LiMg2Ga (#225), r2SCAN lattice parameters and atomic positions
functional: HSE06 + Boltzmann transport with a constant mean free path
remark: the same calculation in r2SCAN missed its lab check
295 K ordinary Hall coeff. (low field, − for electrons, + for holes): -0.133 ×10⁻¹⁰ m³/C

free pair of neutral vanadium and mercury atoms, head-on impact, CM-frame energies, lowest electronic state obtained
functional: scalar-relativistic MP2
remark: not checked against measurements
minimum interatomic separation R_min in a collision at 1 eV: 2.208 Å
minimum interatomic separation R_min in a collision at 3 eV: 1.997 Å
minimum interatomic separation R_min in a collision at 10 eV: 1.709 Å
minimum interatomic separation R_min in a collision at 30 eV: 1.421 Å
minimum interatomic separation R_min in a collision at 100 eV: 1.123 Å

pristine Ir(111), Hf atom (in HfI3; bonded to 3 I, and to 3 Ir of the surface) of reacted HfI4 (split into HfI3 (on Ir) and I (on Ir)), adsorbed at a surface density of 0.98 × 10¹⁴ per cm²
functional: RPBE ΔSCF on r²SCAN+rVV10 geometries
remark: its lab check passed, but had no case like this; its calibration, in a metal, may not carry over; other products may be lower; less sure for a transition metal in a compound
hafnium 4f7/2 electron binding energy below the Fermi level after calibration against a single experimental peak: 15.30 eV

low-density a-InGaZnO4 (ρ = 5.53 g/cm³), Ga atom (bonded to 4 O; 3.61 Å from the defect) at an O vacancy holding one H (charge -1; as H on metal; the missing O was bonded to 3 In and 1 Zn; nearest metals In at 1.7 Å, Zn at 2.0 Å, In at 2.5 Å, In at 2.7 Å and In at 2.8 Å)
functional: LAK on r²SCAN geometries
remark: such values missed their lab check; a learned potential made the glass; it may ionize in a larger cell; metals trap two of the electrons, and in HSE06 such forms are almost never as stable as charge +1
⁷¹Ga quadrupolar coupling constant C_Q: 13.6 MHz

bare NiAl(110), surface Ni atom (bonded to 6 Al and 4 Ni, and to Br of the adsorbate; 0.1 Å below the adsorbate-free surface's top heavy atom; one of 4 alike) beside reacted Br2 (split into 2 × Br (on Al and Ni)), coverage 1.08 per nm²
functional: PBEsol ΔSCF on r²SCAN+rVV10 geometries
remark: its lab check passed, but had no case like this; other products may be lower
nickel 2p3/2 electron binding energy below the Fermi level after calibration against a single experimental peak: 852.53 eV
nickel 2p3/2 core-electron binding energy shift (ΔCEBE) from the same level in the substrate: -0.34 eV

free pair of neutral zirconium and gold atoms, most stable electronic state found, E = 0 for the dissociated atoms
functional: scalar-relativistic r²SCAN
remark: not checked against measurements; r2SCAN's free Zr atom has a configuration that isn't the lowest in CCSD(T)
potential energy of interaction with the atoms 1.1 Å apart: 157.5 eV
potential energy of interaction with the atoms 1.2 Å apart: 99.43 eV
potential energy of interaction with the atoms 1.3 Å apart: 63.12 eV
potential energy of interaction with the atoms 1.4 Å apart: 40.02 eV
potential energy of interaction with the atoms 1.5 Å apart: 25.02 eV
potential energy of interaction with the atoms 1.6 Å apart: 15.28 eV

Y_Hf–V_O complex at the 180° (010) domain wall in orthorhombic Pca2_1 Hf0.5Zr0.5O2, tetragonal pattern preserved, polar layers aligned, layered cation ordering along c, charge state +1, defect at (0, 0, 0) and (0.25, -0.25, -0.25) in the nonpolar parent cell, 3-fold coordinated O site, one defect per 53 Å² of wall area
functional: PBEsol on r²SCAN+rVV10 geometries
remark: not checked against measurements; uncorrected for its images' field, which can attract the wall; the defect changes its form as the wall passes
abs(E_domain 1 − E_domain 2) of the defect: 0.062 eV

P substituting for one Cu atom at a depth of 5.4 Å in Cu(100)
functional: rev-vdW-DF2
height of P relative to the top atomic plane of the clean surface: -5.35 Å
displacement Δr of P from its nominal lattice site: 0.01 Å
P–Cu nearest-neighbour distance: 2.55 Å
atoms-in-molecules (AIM) charge of phosphorus: -0.44 e
maximum relaxation distance of any host atom: 0.05 Å